RbKTeSe2 (space group Cm) by HSE06 => E_form -0.88 eV per atom
PPt5Y (space group P4/mmm, tetragonal) by GGA-PBEsol => E_form -0.83 eV per atom